crystal  system  method  remark  result
CF$_2$ on an otherwise clean Pd(111) surface  not dissociated, surface concentration 0.95E14 cm-2  vdW-DF2  the same calculation in r2SCAN+rVV10 missed its lab check  E$_{ad}$ (negative values indicate attraction to the surface) -2.00 eV
Si(001) 2×1 surface without co-adsorbates  reaction BH* → B* + H* (decomposition of an adsorbed fragment; the group's H moves to a surface Si atom that is bonded to its site) bridging neighbouring atoms of two dimers in one row (Si and Si), 2.36 nm² slab cell  RPBE//r2SCAN+rVV10  not checked against measurements; a state with two lone dangling bonds may have a lower, spin-polarized form; its electronic state is in doubt; the surface rearranged as it relaxed  energy of reaction 0.50 eV
B4 zinc oxide  copper–vacancy defect pair (CuZn–VZn), in the most stable geometry along its diffusion pathway  HSE06  a rival form or path lies close; not checked against measurements  Ω$_{rel}$ for q = -2 with E$_F$ at the valence-band maximum 2.1 Å^3; ΔV$_{rel}$ (q = -2, E$_F$ = E$_C$) -3.1 Å^3
Sc(C$_2$H$_5$)Br$_2$* → ScBr$_2$* + C$_2$H$_5$* on Al/Sc-terminated Al$_3$Sc(111)  -  RPBE//rev-vdW-DF2  this method puts whole depositions too far uphill  ΔE$_{rxn}$ (species adsorbed separately) 0.11 eV
gas-phase dissociative electron attachment e⁻ + BH(OEt) → BH + OEt⁻  -  r2SCAN-D4//ωB97X-D3(BJ)  not checked against measurements  thermochemical threshold E$_{th}$(0 K) 3.87 eV
La-doped wurtzite Al$_{0.67}$Sc$_{0.33}$N with La on 16.7% of cation sites  zero pressure, one Al$_{24}$Sc$_{16}$La$_8$N$_{48}$ SQS, single-domain state  r²SCAN  not checked against measurements  stiffness matrix element C11 209 GPa; stiffness matrix element C12 123 GPa; stiffness matrix element C13 114 GPa; stiffness matrix element C33 200 GPa; stiffness matrix element C44 71 GPa
tricarbonyl(2,3-dimethylbutadiene)ruthenium adsorbed on amorphous SiO2 with 2.1 OSiMe3 and 2.1 OH per nm²  coverage 0.69 per nm², intact  HSE06-D3//r2SCAN+rVV10  not checked against measurements; one small patch, and a learned potential made the glass; the surface is metastable, as it has a lower form  E$_{ad}$ (negative values indicate attraction to the surface) -0.81 eV
a-Si$_3$N$_4$ with 4.3 NH$_2$/nm² and 4.3 NH/nm²  reaction Mo(CO)6 → MoC6O6(NH2)* (in which the surface's Si-N bond parts, with what it took from the surface in brackets) at a full inhibitor layer of trichloro(propyl)silane (bound by Si(nPr)Cl3 + H* → SiC3H7Cl2* + HCl; 2.6 per nm²), less one molecule per cell,, lateral cell area: 1.16 nm²  optB88-vdW//r2SCAN+rVV10  not checked against measurements; its edge-sharing tetrahedra may be unusually reactive; one patch of a glass that a learned potential made; the slab has a lower form  energy of the adsorbed products relative to the separated reactants 0.20 eV
borophosphosilicate glass with three B and two P to 14 Si (modelled as Si28B6P4O75)  reaction B-O + H2 → B-H + H-O of one molecule with one B-O bond, at one 1.37 Å bond picked for a low transition state, with the attacked B bonded to 3 O, and the leaving O to 1 B and 1 Si at an angle of 129° to the bond  PBE0-D3(BJ) on r2SCAN+rVV10 geometries  barely checked against measurements; the glass is a bond-switching model; probably about 0.2 eV too low, to judge by coupled cluster on molecules; the highest of 2 saddles  saddle-point energy (isolated molecule + pristine glass taken as zero) 1.69 eV; ΔE‡ relative to the molecule's lowest minimum beside the bond 1.34 eV
Ge-Sn bond oxidation in GeSn (modeled as a Ge(OH)$_3$-SnH$_3$ cluster) by peracetic acid (PAA) in aqueous solution  multistep oxidation in 1 M etchant with 3 extra explicit solvent waters  r2SCAN-D4/SMD//B3LYP-D4  this method missed its lab check; the change with temperature is unreliable; B3LYP-D4 and ωB97M-V disagree, so the saddle may be misplaced  log10 of the reaction rate per bond in 1/s from the Eyring equation at 80 °C with 1 M etchant -0.9
interstitial O$_2$ molecule in a-InGaZnO of composition In:Ga:Zn = 1:1:2  at a site beside a void where it rests at charge 0 as a triplet O2 molecule, with O bonded to no metal, and O bonded to Zn at 2.36 Å, Zn at 2.44 Å, Fermi level at the conduction band minimum, against O2 gas  HISS  a learned potential made the glass; not checked against measurements, and a related check on crystals missed; without dispersion; one site in one model  E$_f$ (q = 0) 1.75 eV; E$_f$ (q = -1) 0.56 eV; E$_f$ (q = -2) -0.57 eV
Σ15 (5-12)[11-2] symmetric tilt grain boundary in diamond-cubic Ge  -  r²SCAN  from thin grains and few k-points, so it can be tenths of an eV off; may depend on the cell's size  E$_{HOMO}$ − E$_{VBM}$,bulk -0.16 eV; energy of the lowest empty state relative to the bulk conduction-band edge 0.11 eV